formula & symmetry & case & theory & calculated band-gap energy [eV] \\
\hline
BZrN2Cl & I-4m2 & (100) surface, 3.9 Å film & HSE06@PBE & 4.10 \\